Computed values

H/Si(001)-(2×1) (fully covered apart from the reacting sites), band of the rock of CH3 bonded to Si (mixed with the wag of SiH2 bonded to C and Ge; the higher in wavenumber of 2 such; 2 modes per cell) at the reacting site after the step SiH3CH3(g) → SiH2CH3* + H* (at the two atoms of one dimer (bare Ge and bare Ge)), in-plane cell area of 2.4 nm² by r2SCAN+rVV10 (remark: not checked against measurements; the product may have lower forms) => per-cell infrared absorption intensity for light polarized normal to the surface 110 km/mol
Q³ α-cristobalite SiO2(101) surface (4.9 SiOH nm⁻²), band of the antisymmetric C-H stretch of CH3 bonded to C (8 modes per cell) at the reacting site after the step O-SiMe3* + [AlMe2(OiPr)]2 → O-Al2Me3(OiPr)2* + SiMe4 (earlier: SiMe3(NMe2) binds at O-H and loses NMe2 as HNMe2), in-plane cell area of 1.6 nm² by r2SCAN+rVV10 (remark: not checked against measurements; the product may have lower forms) => per-cell infrared absorption intensity for light polarized normal to the surface 18 km/mol
hydroxylated α-Al2O3(0001) slab bearing 15.3 bridging OH per square nanometer of surface, band of the O-H stretch of weakly hydrogen-bonded OH bonded to two Al and Hf (2 modes per cell) at the reacting site before the step O-H* + (O)2HfCl2* → (O)3HfCl* + HCl (earlier: HfCl4 binds at O-H and loses Cl as HCl, then the grafted group loses Cl as HCl to another O-H), in-plane cell area of 1.4 nm² by r2SCAN+rVV10 (remark: not checked against measurements) => per-cell infrared absorption intensity for light polarized normal to the surface 45 km/mol
bare Ru(0001), band of the rock of CH3 bonded to N (mixed with the antisymmetric N-C stretch of CH3 bonded to N; the 2nd highest in wavenumber of 4 such; 13 modes per cell) at the reacting site after the step Ta(NMe2)5 → Ta(NMe2)4* + NMe2*, 1.0 nm² cell by r2SCAN+rVV10 (remark: not checked against measurements; the product may have lower forms) => per-cell infrared absorption intensity for light polarized normal to the surface 1.8 km/mol
amorphous InGaZnO4 with 6.9 OH/nm², band of the bend of OH bonded to two Zn (mixed with the bend of OH bonded to Ga; the higher in wavenumber of 2 such; one mode per cell) at the reacting site before the step O-SiH2(NEt2)* + H2O → O-SiH2(OH)* + HNEt2 (earlier: SiH2(NEt2)2 binds at O-H and loses NEt2 as HNEt2), in-plane cell area of 1.2 nm² by GGA-PBEsol (remark: not checked against measurements; one small patch, and a learned potential made the glass; rough, from few k-points) => I_IR per cell (in-plane, x + y) 290 km/mol
amorphous HfO2 with 6.7 OH/nm², band of the Hf-Cl stretch of Cl bonded to Hf (mixed with the antisymmetric Hf-O stretch of OH bonded to two Hf; one mode per cell) at the reacting site after the step O-H* + HfCl4 → O-HfCl3* + HCl, in-plane cell area of 1.2 nm² by rev-vdW-DF2 (remark: not checked against measurements; one small patch, and a learned potential made the glass; the product may have lower forms; less sure, as it couples to atoms that were held) => per-cell infrared absorption intensity for light polarized normal to the surface 22 km/mol
clean (110) surface of molybdenum, band of the bend of CH bonded to two C and two Mo (mixed with the C-C stretch of CH bonded to two C and Mo; skeletal bend at CH bonded to two C and two Mo; the 2nd highest in wavenumber of 3 such; one mode per cell) at the reacting site after the step aniline → NHPh* + H* (aniline dissociates at a bond to H), in-plane cell area of 1.1 nm² by rev-vdW-DF2 (remark: not checked against measurements; the product may have lower forms) => per-cell infrared absorption intensity for light polarized normal to the surface 0.1 km/mol
β-Si3N4(0001) with 6.0 NH2 and 6.0 NH per nm², band of the Si-N stretch of NH2 bonded to Si (mixed with the motion of the slab's own bonds; 7 modes per cell) at the reacting site before the step N-H* + MoF6 → N-MoF5* + HF, 1.5 nm² cell by rev-vdW-DF2 (remark: not checked against measurements; other bonds also changed, which the equation doesn't show) => per-cell infrared absorption intensity for light polarized normal to the surface 140 km/mol
otherwise H-saturated 4H-SiC(11-20) surface, band of the rock of SiH3 bonded to C (mixed with the motion of the slab's own bonds; the lower in wavenumber of 2 such; one mode per cell) at the reacting site after the step SiH4(g) → SiH3* + H* (at two bonded surface atoms (bare Si and bare C)), in-plane cell area of 1.1 nm² by rev-vdW-DF2 (remark: not checked against measurements; the product may have lower forms; less sure, as it couples to atoms that were held) => per-cell infrared absorption intensity for light polarized normal to the surface 0.7 km/mol